RuNi₂AgAl₄ in P4/mmm | SevenNet-0 (machine-learned potential) | ΔEf -0.5 eV/atom
MgHg₆Te₇ in R3m | r²SCAN | ΔEf -0.3 eV/atom